{"compound": "dangling-bond center P2O≡In• near the interface between Al2O3 and an In-terminated InP(001) substrate", "system": "site in InP, distance to interface 2 = 0.3 Å, lower (001) face terminated by cations, next to Al2O3", "method": "HSE06", "remark": "one site in one model; one charge is only metastable; the defect moves or rebonds away from this site; this method failed its lab check on Si and SiC", "+1/-1 trap level above the valence band edge of amorphous Al2O3 [eV]": 2.91, "Ec − E(+1/-1), amorphous Al2O3 [eV]": 2.53}
{"compound": "V_O near the a-Al2O3/a-SiO2 interface", "system": "site in the amorphous Al2O3 film, 2.6 Å off interface 1, CN = 3 (Al)", "method": "r2SCAN", "remark": "one site in one model; one charge is only metastable; the glass itself may hold the carrier; the same calculation in HSE06 missed its lab check", "0/-1 trap level above the valence band edge of amorphous Al2O3 [eV]": 5.05}
{"compound": "an O vacancy near the interface of amorphous Al2O3 on amorphous InGaZn4O7", "system": "3.9 Å into the amorphous Al2O3 from interface 2, at a site bonded to 4 Al", "method": "HSE06", "remark": "one site in one model; one charge is only metastable; a nearby site is lower; a lower state of another sort isn't counted; a lower structure may be missing; this method missed its lab check", "+2/0 trap level above the valence band edge of amorphous Al2O3 [eV]": 3.75, "Ec − E(+2/0), amorphous Al2O3 [eV]": 1.69}
{"compound": "interstitial oxygen near the interface between amorphous Al2O3 and the underlying amorphous InGaZnO4", "system": "5.0 Å deep in the a-Al2O3 layer measured from interface 2, with bonds to 2 Al and 1 O when charged 0, and to 3 Al when charged -2", "method": "HSE06", "remark": "one site in one model; a metastable level; not converged with the cell's size; this method missed its lab check", "-1/-2 trap level above the valence band edge of amorphous Al2O3 [eV]": 1.55, "Ec − E(-1/-2), amorphous Al2O3 [eV]": 3.89}